Computed values

WC gives Mn₂WSi(1 1 0) (Fm-3m) (film 8.1 angstroms in thickness) (remark: doubtful) a work function φ of 4.61 eV.